Computed values

tetragonal Mg3Lu4Al (space group No. 123), on the lattice of Mg3Sc4Al by AM05 -> density of states within about 0.2 eV of the Fermi level 0.801 states/eV per atom
orthorhombic Cs4Ag2AsP (space group No. 38) by DFT-r2SCAN -> computed smallest direct gap 1.273 eV